Simulation summary

When substitutional Y on the Hf site (Y$_{Hf}$) in Hf$_{2}$ZrNi in P4/mmm (on 1 of 16 sublattice sites) is calculated with DFT-HSE06, the density of electronic states g(E) within roughly 0.4 eV on either side of the Fermi level is 0.790 states/eV per atom.
When a (001)-oriented film of GeTe$_{2}$ (thickness ≈ 12 Å, Se substituted for the outermost Te) is calculated with DFT-HSE06, the VBM depth below vacuum is 5.5 eV.
We ran DD-RSH-CAM on Mg$_{2}$CaZnO$_{4}$ in Pmm2 and found that its calculated energy band gap is 5.7 eV.
We ran r²SCAN+SOC on the (110) surface of WMoSi2 in P4mm (13.4 Å film) and found that its surface formation energy is 2.3 J/m².
We ran DFT-HSE06 on Ag$_{5}$Cu$_{4}$ in Fmmm and found that its density of electronic states g(E) within roughly 0.2 eV on either side of the Fermi level is 0.257 states/eV per atom.
When Ba$_{2}$AuIn$_{4}$Ge$_{3}$ in P$\bar{4}$m2 is calculated with vdW-DF3-opt2, the density of electronic states g(E) within roughly 0.4 eV on either side of the Fermi level is 0.407 states/eV per atom.
When the (11-20) surface of Tl2MnSnCl6 in R-3 (7.4 Å film) is calculated with r²SCAN+rVV10 (remark: not the ground state), the net spin moment is 0.5 Bohr magnetons per atom.
When V substituting for Sb in SnSb2Te4 in R-3m (1 in 8) is calculated with rVV10 (remark: doubtful), the total spin moment m$_{s}$ of the cell is 2 μB.